vdW-DF3-opt2 predicts that Pb<sub>2</sub>Sn<sub>2</sub>S<sub>3</sub>Te (Amm2, No. 38) has an average volume per atom of 26.7 Å³ per atom. mBEEF predicts that LuScIn<sub>2</sub>N<sub>4</sub> (P2/m, No. 10) has a hole effective mass (harmonic mean over directions) of 0.423 m0. DFT-PBEsol predicts that MgIn<sub>2</sub>TiO<sub>6</sub> (R3, No. 146) has an average volume per atom of 11.4 Å³ per atom. rMS-RPBEl predicts that V<sub>2</sub>ZrN (Cmmm, No. 65) has a calculated E<sub>g</sub> of 0.00 eV. mBEEF gives MgSc2Pd3 (P4/mmm) (+2.4% uniaxial strain along [110]) (remark: doubtful) an electronic density of states near the Fermi level (within about 0.2 eV) of 0.461 states/eV per atom. DFT-PBEsol gives Ni<sub>4</sub>SeO<sub>3</sub> (I-42m, No. 121) an average volume per atom of 11.5 Å³ per atom. PET-OMat-S (machine-learned potential) predicts that YSc<sub>2</sub>Ni<sub>3</sub> (P4/mmm, No. 123) has an E<sub>form</sub> of -0.45 eV per atom. DFT-PBEsol predicts that InGa2As3 (P63mc) has a lowest zone-center optical phonon frequency (negative if imaginary) of 30.97 cm-1, a lattice thermal conductivity at 300 K, averaged over x, y and z of 14.89 W m-1 K-1, an in-plane (⊥ c) lattice thermal conductivity at 300 K of 16.64 W m-1 K-1 and a directionally averaged lattice thermal conductivity at 300 K without isotope scattering of 15.01 W m-1 K-1. DFT-PBEsol predicts that NbRh<sub>2</sub>Zn (P4/mmm, No. 123) has a lowest zone-center optical phonon frequency (negative if imaginary) of 125.3 cm-1. DFT-r2SCAN gives Al5PSb4 (Imm2) a hole effective mass (harmonic mean over directions) of 0.301 m0. DFT-PBEsol predicts that BeZnSnSiP<sub>4</sub> (I-4, No. 82) has a hole effective mass (harmonic mean over directions) of 0.237 m0, a Hill shear modulus of 51.16 GPa, an E<sub>VRH</sub> of 127.6 GPa, an elastic stiffness constant C<sub>11</sub> of 131.4 GPa and an elastic stiffness constant C<sub>12</sub> of 59.21 GPa. r2SCAN+D3(BJ) gives Al<sub>6</sub>P<sub>2</sub>AsSb<sub>3</sub> (P3m1, No. 156) (ε<sub>biax</sub> = +3% in the (11-20) plane) a calculated E<sub>g</sub> of 0.46 eV.